Calculated properties

Formula & Symmetry & Theory & Remark & Result \\
\hline
tetragonal H4PdRb2 & I4/mmm & r2SCAN & doubtful & hole mass (harmonic mean over directions) 7.457 m_e \\
Na2NiSe2 & Cmc21 & PBEsol & - & hole mass (harmonic mean over directions) 1.817 m_e; shear modulus (Hill average) 15.11 GPa; Young's modulus (Hill average) 39.95 GPa; highest zone-centre vibration of the computed cell 292.8 cm⁻¹; Poisson's ratio (Hill average) 0.323; longitudinal speed of sound in a polycrystal 3.719 km/s \\